Computed values

[r²SCAN] (100)-oriented tetragonal EuIr2Si2 surface (I4/mmm, #139), 4.1 Å film: E_vac − EF = 4.24 eV
[BLYP] (100)-oriented tetragonal NaMg2AlS4 surface (I-42m, #121), 6.0 Å film: E_vac − E_VBM = 5.46 eV
[GGA-PBEsol] CoSn2 (I4/mcm), Pd substituting for Co, 1 in 8: density of states within about 0.4 eV of the Fermi energy = 0.516 states/eV per atom
[MACE-MPA-0 (machine-learned potential)] monoclinic HfNbCoSi2 (C2/m, #12): atomic volume = 14.9 Å³/atom
[r2SCAN+SOC] tetragonal CaTiNbIr2 (I-4m2, #119), Hf atom occupying a Ca lattice site (Hf_Ca), 1 in 5: density of states within about 0.4 eV of the Fermi energy = 0.604 states/eV per atom
[r²SCAN] tetragonal W2Ag2CuAl3 (P4mm, #99), Zr atom occupying a W lattice site (Zr_W) (next to 4 Ag, 4 Al and 4 Cu), 1 in 8: unit-cell parameter a = 3.807 Å, unit-cell parameter c = 8.507 Å, mean dopant–neighbour distance over the 12 closest atoms = 2.832 Å, per-atom volume change ΔV/V0 = 1.757 %
[r²SCAN] tetragonal V5Se4 (I4/m, #87), Si atom occupying a vanadium lattice site (Si_V) (12-fold site), 10% Si: density of states within about 0.4 eV of the Fermi energy = 0.528 states/eV per atom
[HSE] In2Si2O7 (C2/m), Bi substituting for In, 1 in 6: unit-cell parameter a = 6.713 Å, b-axis length = 8.718 Å, unit-cell parameter c = 4.698 Å, mean dopant–neighbour distance over the 6 closest atoms = 2.361 Å, per-atom volume change ΔV/V0 = 1.986 %